- Ga3AlAs4 in Pmm2: LDA theoretical E_g 0.64 eV [experiment: Ga0.75Al0.25As (alloy, F-43m): band gap 1.81 eV (film, 300 K, direct, reflectivity)]
- InGaSSe in #186, +0.75% shear strain between [1-100] and [0001]: r²SCAN+D3(BJ) energy relative to the unstrained structure 0.039 meV atom⁻¹, shear stress τ 0.064 GPa